We ran PBEsol ΔSCF on r²SCAN+rVV10 geometries on an N atom (in C7H12HfNO; bonded to 2 C and Hf; accepting an H bond from O) of the adsorbed product of the step O-Hf(C5H5)(NMe2)2* + H2O → O-Hf(C5H5)(NMe2)(OH)* + HNMe2 (earlier: HfCp(NMe2)3 binds at O-H and loses NMe2 as HNMe2) on amorphous Ta2O5 bearing 4.7 OH groups per square nanometer (coverage 0.79 per nm²) (remark: not checked against measurements; one small patch, and a learned potential made the glass; the surface is metastable, as it has a lower form; the product may have lower forms) and found that its core-level N 1s binding-energy shift (relative to N bonded to 2 C and Hf in gaseous HfCp(NMe2)3, a mean over 3 such atoms) is -0.10 eV.
When an N atom (bonded to 2 O and La of the surface) of reacted NF3 (split into NO (with O from the slab, on La and O) and 3 × F (on La)) on clean (0001) surface of hexagonal La2O3 (coverage 0.83 per nm²) is calculated with r²SCAN ΔSCF on r²SCAN+rVV10 geometries (remark: not checked against measurements; other products may be lower; a little less sure, as it converged slowly), the core-level N 1s binding-energy shift (relative to N bonded to 3 F in gaseous NF3) is -7.03 eV and the final-state (screening) part of the N 1s shift (relative to N bonded to 3 F in gaseous NF3) is -3.59 eV.
We ran PBEsol ΔSCF on r²SCAN+rVV10 geometries on an N atom (bonded to 2 H and N; donating an H bond to O) of intact adsorbed N2H4 on hydroxylated monoclinic ZrO2(-111), with 4.5 bridging OH per nm² (coverage 0.75 per nm²) (remark: not checked against measurements) and found that its core-level N 1s binding-energy shift (relative to N bonded to 2 H and N in gaseous N2H4) is -1.08 eV.
When an N atom (in C6H18N3Ta; bonded to 2 C and Ta; one of 3 alike) of the adsorbed product of the step O-Ta(NMe2)4* + H → O-Ta(NMe2)3* + HNMe2 (earlier: Ta(NMe2)5 binds at O-H and loses NMe2 as HNMe2) on (101)-oriented α-cristobalite SiO2 with a single-silanol surface concentration of 4.9 × 10¹⁴ cm⁻² (coverage 0.61 per nm²) is calculated with r²SCAN ΔSCF on r²SCAN+rVV10 geometries (remark: not checked against measurements; the product may have lower forms), the core-level N 1s binding-energy shift (relative to N bonded to 2 C and Ta in gaseous Ta(NMe2)5, a mean over 5 such atoms) is 0.84 eV, the initial-state part of the N 1s shift (relative to N bonded to 2 C and Ta in gaseous Ta(NMe2)5, a mean over 5 such atoms) is 1.22 eV and the final-state (screening) part of the N 1s shift (relative to N bonded to 2 C and Ta in gaseous Ta(NMe2)5, a mean over 5 such atoms) is -0.38 eV.